Within ωB97M-V/SMD//B3LYP-D4, cleavage of the Si-Si linkage in the Si cluster model SiH3-SiH3 by aqueous F⁻ (4 extra explicit H2O, [etchant] = 1 M, associative pathway) (remark: this method missed its lab check) is found to have an electronic energy of the reactant complex relative to the separated reactants of -18.5 kJ/mol, an electronic energy of the first transition state relative to the separated reactants (Si-F forms) of 5.0 kJ/mol, an electronic energy of the first intermediate relative to the separated reactants (adduct) of -9.2 kJ/mol, an electronic energy of the second intermediate relative to the separated reactants (with the bond broken and a new group on the center) of 29.2 kJ/mol, an electronic energy of the third intermediate relative to the separated reactants (with the bond broken and a new group on the center) of 22.2 kJ/mol and an electronic energy of the fourth transition state relative to the separated reactants (H transfer) of 36.9 kJ/mol.